Computed values

compound  symmetry  system  theory  remark  result
free-standing TiO2 in the rutile structure (P42/mnm, (100) slab, thickness = 6 cation layers)  -  2×2 cell, with 3 NH3 taken up on each face per 54 Å² cell  PBEsol on r2SCAN+rVV10 geometries  not checked against measurements; these methods wrongly put other TiO2 phases below rutile  energy above the bulk rutile polymorph (P42/mnm) plus free NH3 at 0 K -15.7 meV per cation
α-Al2O3  -  Si_Al defect, charge +1, no free-carrier scattering, 1e20 defects/cm³, averaged over directions  PBEsol (partly with r2SCAN force constants) + T-matrix and Boltzmann transport  the same calculation in r2SCAN missed its lab check on dopants that give free carriers; the defect's scattering is probably a little low  lattice thermal conductivity κ_L at room temperature including only the force-constant perturbation of the defect 35.2 W m-1 K-1
low-density non-crystalline InGaZnO4 (mass density 5.24 g/cm³)  -  O atom (bonded to 1 In, 1 Ga and 1 Zn at 1.78 to 2.31 Å), defect-free, quenched sample 4  LAK on r2SCAN geometries  such values missed their lab check; a learned potential made the glass  nuclear quadrupole coupling constant C_Q of ¹⁷O 4.65 MHz
gas-phase dissociation GaMe2(iBu)⁺ → GaMe(iBu) + CH3⁺  -  -  ωB97M-V//ωB97X-D3(BJ)  not checked against measurements  D(0 K) 4.94 eV
clean TiN(100)  -  bis(cyclopentadienyl)ruthenium adsorbed on a full inhibitor layer of acetylacetone (enol) (bound by Hacac → C5H7O2* + ½ H2; 3.4 per nm²), less one molecule per cell,, 1.78 nm² cell  rev-vdW-DF2//r2SCAN+rVV10  not checked against measurements  adsorption energy for molecular (undissociated) adsorption, negative if favorable -0.48 eV
β-Si3N4  P6_3/m, #176  Al_Si defect, charge 0, spin 1/2, about Cs symmetry, nucleus: Si with 4 N at 1.72 to 1.74 Å, 4.31 Å from the atom with the most spin, mean of 2 alike  DD-PBE0 on HSE06 geometries  the isotropic part lacks core polarization  ²⁹Si isotropic hf coupling (A_xx + A_yy + A_zz)/3 1.23 MHz; ²⁹Si anisotropic HFCC A_aniso (A∥ = A_iso + 2A_aniso) -0.15 MHz
amorphous SiO2 with 4.1 OH per nm²  -  reaction [C2H3O2]* + MoO2Br2 → Br* + [C2H3O2]MoO2Br at a full inhibitor layer of acetic acid (bound by AcOH + OH* → C2H3O2* + H2O; 3.4 per nm²), 1.45 nm² cell  rev-vdW-DF2//r2SCAN+rVV10  not checked against measurements; one patch of a glass that a learned potential made; the by-product is still bonded; the slab has a lower form  energy change on going from the separated reactants to an intermediate that retains the by-product 0.65 eV
decomposition CH3C(CH2)NC(CH3)NC(CH3)CH3* → CH3C(CH2)NC(CH3)NC(CH2)CH3* + H* over Ni-terminated δ-Ni2Si(100), indexed with b < a < c  -  -  RPBE//rev-vdW-DF2  -  reaction barrier measured from the adsorbed reactant 0.51 eV; E_a,app (from the gas-phase reactant) -0.22 eV